Computed values

Ga2AlN3 (R3) was studied in PET-OMat-S (machine-learned potential), where its volume equals 11.4 Å³/atom. Within PW91, monoclinic AgAsO₂ (C2, #5) (ε_[001] = +1%, uniaxial) is found to have a volume of 17.6 Å³/atom. Within DFT-r2SCAN, monoclinic Ge₂Sb₂Se₂Te₃ (Cm, #8) ((100) biaxial strain, ε = -0.75%) is found to have a volume of 29.6 Å³/atom. Within PET-OMat-S (machine-learned potential), tetragonal potassium scandium tin oxide (KScSn₂O₆) (P4/mmm, #123) is found to have a volume of 13.2 Å³/atom.